Q: What does DFT (PBEsol) give for strontium titanate [No. 221] (using the SrHfO3 cell parameters)?
A: The bulk modulus is 88 GPa.
In the lab, unstrained SrTiO3 (Pm-3m) shows a bulk modulus of 176 GPa.

Q: What does MACE-MPA-0 (machine-learned potential) give for Hf4ZrC4P [No. 160]?
A: The bulk modulus is 235 GPa.

Task: estimate the PBE+D3 result for ordered NaAgSe0.5Te0.5 [No. 99].
Answer: bulk modulus 38 GPa

Q: What does PET-OMAD-S (machine-learned potential) give for ordered Sn0.5Ge0.5Se [No. 123]?
A: The bulk modulus is 63 GPa.